Simulation summary

PtYAs (P6₃/mmc)
functional: DFT-r2SCAN
plasma energy: 3.0 eV
root mean square Fermi speed: 0.54 ×10⁶ m/s
states of both spins at Fermi level: 0.24 per eV per atom
electron phonon coupling lambda: 0.32
transport electron phonon coupling: 0.35
phonon energy below which half of the transport coupling lies: 11 meV

InBa (Cmcm)
functional: DFT-r2SCAN
plasma energy: 2.0 eV
root mean square Fermi speed: 0.45 ×10⁶ m/s
coupling weighted logarithmic mean phonon energy: 7.9 meV
coupling weighted root mean square phonon energy: 9.0 meV
lambda times mean square phonon energy: 22 meV²
phonon energy below which half of lambda lies: 8.5 meV

IrThSi₃ (I4mm)
functional: PBEsol + SOC
plasma energy: 3.7 eV
root mean square Fermi speed: 0.49 ×10⁶ m/s
states of both spins at Fermi level: 0.38 per eV per atom
electron phonon coupling lambda: 0.46
transport electron phonon coupling: 0.45
phonon energy below which half of the transport coupling lies: 18 meV

SmPdZn (P-62m)
functional: DFT-r2SCAN
plasma energy: 3.8 eV
root mean square Fermi speed: 0.40 ×10⁶ m/s
coupling weighted logarithmic mean phonon energy: 9.8 meV
coupling weighted root mean square phonon energy: 12 meV
lambda times mean square phonon energy: 90 meV²
phonon energy below which half of lambda lies: 10 meV

Sr2Pb3 (P4/mbm)
functional: DFT-r2SCAN
plasma energy: 3.9 eV
root mean square Fermi speed: 0.64 ×10⁶ m/s
states of both spins at Fermi level: 0.49 per eV per atom
electron phonon coupling lambda: 0.78
transport electron phonon coupling: 0.81
phonon energy below which half of the transport coupling lies: 4.8 meV

WTa (Imma)
functional: PBEsol + SOC
plasma energy: 6.7 eV
root mean square Fermi speed: 0.65 ×10⁶ m/s
coupling weighted logarithmic mean phonon energy: 17 meV
coupling weighted root mean square phonon energy: 18 meV
lambda times mean square phonon energy: 110 meV²
phonon energy below which half of lambda lies: 18 meV

YPt4Au (F-43m)
functional: DFT-r2SCAN
plasma energy: 5.3 eV
root mean square Fermi speed: 0.66 ×10⁶ m/s
states of both spins at Fermi level: 0.43 per eV per atom
electron phonon coupling lambda: 0.56
transport electron phonon coupling: 0.59
phonon energy below which half of the transport coupling lies: 6.2 meV

TiO (P-62m)
functional: DFT-r2SCAN
plasma energy: 1.9 eV
root mean square Fermi speed: 0.41 ×10⁶ m/s
coupling weighted logarithmic mean phonon energy: 34 meV
coupling weighted root mean square phonon energy: 42 meV
lambda times mean square phonon energy: 170 meV²
phonon energy below which half of lambda lies: 35 meV

CaZrNi2As2 (P63/mmc)
functional: DFT-r2SCAN
plasma energy (a): 3.9 eV
plasma energy (c): 2.0 eV

titanium trialuminide (I4/mmm)
functional: DFT-r2SCAN
plasma energy: 3.4 eV
root mean square Fermi speed: 0.48 ×10⁶ m/s
states of both spins at Fermi level: 0.30 per eV per atom
electron phonon coupling lambda: 0.14
transport electron phonon coupling: 0.15
phonon energy below which half of the transport coupling lies: 32 meV

ScCu4Si2 (P42/mnm)
functional: DFT-r2SCAN
plasma energy: 3.9 eV
root mean square Fermi speed: 0.46 ×10⁶ m/s
coupling weighted logarithmic mean phonon energy: 19 meV
coupling weighted root mean square phonon energy: 25 meV
lambda times mean square phonon energy: 210 meV²
phonon energy below which half of lambda lies: 20 meV

NiYB₄ (I4/mmm)
functional: DFT-r2SCAN
plasma energy: 2.8 eV
root mean square Fermi speed: 0.33 ×10⁶ m/s
coupling weighted logarithmic mean phonon energy: 41 meV
coupling weighted root mean square phonon energy: 58 meV
lambda times mean square phonon energy: 900 meV²
phonon energy below which half of lambda lies: 46 meV